Computed values

## AgAl2Au2CuIn2Te8 (space group C2, No. 5)
optB88-vdW results
remark: doubtful: it includes the strain energy of another functional's geometry
mixing energy relative to CuAuInAlTe4 and AgAuInAlTe4 in the I-4 structure: 1.968 meV per atom